Ni4Pt3 [Immm] by r2SCAN meta-GGA -> unscreened plasma energy of free electrons 6.13 eV, least unscreened plasma energy over polarisations 5.47 eV, plasmonic quality −ε1/ε2 at 633 nm 0.69, sunlight absorbed by an opaque piece 27 %, daylight through a 10 nm film 19 %, width of hyperbolic range 0.00 eV
CaPd5Sn3 [Cmcm] by r2SCAN meta-GGA -> unscreened plasma energy of free electrons 3.37 eV, least unscreened plasma energy over polarisations 3.00 eV, plasmonic quality −ε1/ε2 at 633 nm 0.49, sunlight absorbed by an opaque piece 37 %, daylight through a 10 nm film 31 %, width of hyperbolic range 0.00 eV